{"compound": "Zr6C4P", "space_group": "Cmcm, orthorhombic", "method": "r2SCAN meta-GGA", "L*": 72, "a* value": -1, "CIELAB b* (+ yellow, − blue)": 0.00, "C* (CIELAB color)": 1}
{"compound": "Gd4Ru6O19", "space_group": "I23, cubic", "method": "r2SCAN meta-GGA", "N_5d(E_F) of Gd in states/(eV·Gd atom)": 0.023, "N_4f(E_F) of Gd in states/(eV·Gd atom)": 0.008, "N_4d(E_F) of Ru in states/(eV·Ru atom)": 0.67, "N_2p(E_F) of O in states/(eV·O atom)": 0.071}
{"compound": "Hf3Fe2Au", "space_group": "P4/mmm", "method": "r2SCAN meta-GGA", "cell volume per atom [A^3/atom]": 17}
{"compound": "ordered Sr0.25Ca0.75Mg2", "space_group": "R3m, rhombohedral", "method": "r2SCAN meta-GGA", "DOS(E_F) [per eV per atom]": 0.65}
{"compound": "Ca(PF6)2", "space_group": "P-4m2, tetragonal", "method": "r2SCAN+rVV10", "E(VB) − E(VB−1) [eV]": 0.00}
{"compound": "EuAu2Ge2", "space_group": "I4/mmm, tetragonal", "method": "r2SCAN meta-GGA", "formation energy [eV atom⁻¹]": -0.5}
{"compound": "Li3Ni3Sn2", "space_group": "R3m, rhombohedral", "method": "r2SCAN meta-GGA", "number of electrons in occupied 3d states per Ni atom": 9.0, "barycentre of the filled part of the Ni 3d band referenced to the Fermi energy [eV]": -1.74, "number of electrons in occupied 5s states per Sn atom": 1.5, "barycentre of the filled part of the Sn 5s band referenced to the Fermi energy [eV]": -8.17, "number of electrons in occupied 5p states per Sn atom": 3.5, "barycentre of the filled part of the Sn 5p band referenced to the Fermi energy [eV]": -3.27}
{"compound": "MgCu4Si2", "space_group": "R-3m, rhombohedral", "method": "r2SCAN meta-GGA", "absorptive part of the interband relative permittivity at 0.5 eV": 21, "absorptive part of the interband relative permittivity at 0.75 eV": 7.8, "absorptive part of the interband relative permittivity at 1 eV": 6.5, "absorptive part of the interband relative permittivity at 1.25 eV": 5.9, "absorptive part of the interband relative permittivity at 1.5 eV": 7.2, "absorptive part of the interband relative permittivity at 2 eV": 15}